GW (G0W0@LDA) gives AlBN2 (space group P-6m2) (at 4 GPa) a theoretical lowest direct band-gap energy E_dir of 3.331 eV. PET-OMat-S (machine-learned potential) gives VSiC2 (space group P63mc) a C44 of 54.28 GPa, a νH of 0.308, a longitudinal acoustic velocity (polycrystalline average) of 8.932 km s⁻¹, a S-wave velocity of the polycrystalline material of 4.707 km s⁻¹ and a Debye temperature from elastic wave velocities of 703.0 K. r2SCAN+rVV10 predicts that CoPd2NiAl4 (space group I4mm) (remark: doubtful: it includes the strain energy of another functional's geometry) has an E_f of -0.72 eV/atom. PBE0@PBE predicts that GaAl2P3 (space group P3m1) (-1.6% biaxial strain in the (0001) plane) has a theoretical lowest direct band-gap energy E_dir of 3.990 eV. rev-vdW-DF2 gives ordered WS0.75SeTe0.25 (space group Cm) (under uniaxial strain of +0.8% in the [010] direction) a cell volume per atom of 20.4 Å³ per atom. DFT (PBEsol) predicts that TiSiO4 (space group Cmmm) has a theoretical band-gap energy of 1.05 eV. PET-OMat-S (machine-learned potential) predicts that BaFe2ZrO6 (space group R3) has an isotropic shear modulus μ (Hill approximation) of 57.81 GPa, a Hill Young's modulus EH of 149.5 GPa, a C11 of 244.8 GPa, a C12 of 96.02 GPa, a C13 of 61.44 GPa and a C33 of 179.5 GPa. PET-OMAD-S (machine-learned potential) gives K2BiSbF12 (space group Cmmm) (under uniaxial strain of +3% in the [100] direction) a cell volume per atom of 17.9 Å³ per atom.